With r2SCAN+rVV10, we obtain for triclinic C₁₆H₁₂BrClO₂S (space group P-1, #2) a distance to the next valence band of 0.00 eV.

Calculations on RbClO3 (space group R3m) with DFT (r2SCAN) yield a distance to the next valence band of 0.27 eV.